With r²SCAN+rVV10, we obtain for Ta4CoSi (#97) (uniaxially strained by -1.6% along [110]) a mean density of states in a window of roughly ±0.2 eV centred on EF of 0.827 states/eV per atom, an elastic strain energy of 4.024 meV atom⁻¹ and a stress along the uniaxial loading direction (positive for tension) of -5.339 GPa.
Calculations on AuIn2 (#225) (uniaxially strained by +0.75% along [110]) with PBEsol+SOC yield a mean density of states in a window of roughly ±0.2 eV centred on EF of 0.351 states/eV per atom and a mean magnitude of the group velocity on the Fermi surface of 11.07 10⁵ m/s.
With r2SCAN meta-GGA, we obtain for AlCu (#191) (uniaxially strained by -2.4% along [1-100]) a mean density of states in a window of roughly ±0.2 eV centred on EF of 0.282 states/eV per atom, an elastic strain energy of 3.389 meV atom⁻¹ and a stress along the uniaxial loading direction (positive for tension) of -3.343 GPa.
Calculations on Ta2CrFe (#225) (biaxial ε∥ = +1%, (001) plane) with r2SCAN meta-GGA yield a mean density of states in a window of roughly ±0.2 eV centred on EF of 0.291 states/eV per atom, a mean magnitude of the group velocity on the Fermi surface of 4.031 10⁵ m/s, an elastic strain energy of 4.781 meV atom⁻¹ and a mean in-plane stress (negative in compression) of 5.243 GPa.
Calculations on Zr3TiN2 (#38) with TPSS yield a mean density of states in a window of roughly ±0.2 eV centred on EF of 0.511 states/eV per atom.
With r²SCAN+SOC, we obtain for Sr3In4 (#71) a mean density of states in a window of roughly ±0.2 eV centred on EF of 0.464 states/eV per atom.
Calculations on PdTe5 (#65) (at 1.5 gigapascals) with WC (remark: doubtful) yield a mean density of states in a window of roughly ±0.2 eV centred on EF of 0.368 states/eV per atom.
Calculations on MAX-phase Zr2InN (biaxial ε∥ = +2%, (11-20) plane) with HSE06 hybrid DFT yield a mean density of states in a window of roughly ±0.2 eV centred on EF of 0.349 states/eV per atom, an elastic strain energy of 12.41 meV atom⁻¹ and a mean in-plane stress (negative in compression) of 5.567 GPa.
Calculations on NbMoAg2Al4 (#115) with HSE06 hybrid DFT yield a mean density of states in a window of roughly ±0.2 eV centred on EF of 0.391 states/eV per atom.
Calculations on TiNbAlC (P-3m1) with r2SCAN meta-GGA yield a mean density of states in a window of roughly ±0.2 eV centred on EF of 0.285 states/eV per atom and an energy relative to the P-6m2 phase of 24.80 meV atom⁻¹.
Calculations on Ti5Ta (#189) with SCAN+rVV10 yield a mean density of states in a window of roughly ±0.2 eV centred on EF of 1.394 states/eV per atom.
With DFT (PBEsol), we obtain for HfPd2Si (P63/mmc) (on the lattice of HfPd2Al) a mean density of states in a window of roughly ±0.2 eV centred on EF of 0.607 states/eV per atom.